Computed values

| crystal | case | theory | result |
|---|---|---|---|
| first transition state in the aqueous cleavage of the Si-O bond of Si(OH)3-OGa(OH)2(H2O) (a cluster model of a silicate of Ga) by H3PO4 | 3 further explicit waters, etchant at 1 mol/L, associative path; at this point: Si-O forms and 2 H transfers | ωB97M-V/SMD//B3LYP-D4 | Wiberg bond index (WBI) for the Si-O bond to the departing group 0.62; IAO charge on the central Si atom 1.87 e; leaving-oxygen IAO charge -0.93 e; Wiberg bond order of the Si–O bond being formed 0.46 |
| intermediate minimum along the reaction coordinate for Si–O scission by H$_{3}$PO$_{4}$ in the water-solvated SiO$_{2}$ model cluster Si(OSiH$_{3}$)(OH)$_{2}$-OH | 3 further explicit waters, etchant at 1 mol/L, associative path; at this point: adduct | ωB97M-V/SMD//B3LYP-D4 | Wiberg bond index (WBI) for the Si-O bond to the departing group 0.32; IAO charge on the central Si atom 1.89 e; leaving-oxygen IAO charge -0.70 e |
| the first intermediate in the aqueous cleavage of the Si-O bond of Si(OSiH3)3-OH (a cluster model of SiO2) by HF with acetic acid | 3 further explicit waters, etchant at 1 mol/L, its parts already together, associative path; at this point: adduct | ωB97M-V/SMD//B3LYP-D4 | Wiberg bond index (WBI) for the Si-O bond to the departing group 0.67; IAO charge on the central Si atom 1.90 e; leaving-oxygen IAO charge -0.84 e; Wiberg bond index (WBI) for the new Si-F bond 0.46 |
| the intermediate in the aqueous cleavage of the Si-O bond of Si(OSiH3)2(CH3)-OSiH3 (a cluster model of a low-k organosilicate) by OH⁻ with N(CH3)4⁺ | 3 further explicit waters, etchant at 1 mol/L, its parts already together, associative path; at this point: adduct | ωB97M-V/SMD//B3LYP-D4 | Wiberg bond index (WBI) for the Si-O bond to the departing group 0.65; IAO charge on the central Si atom 1.74 e; leaving-oxygen IAO charge -1.00 e |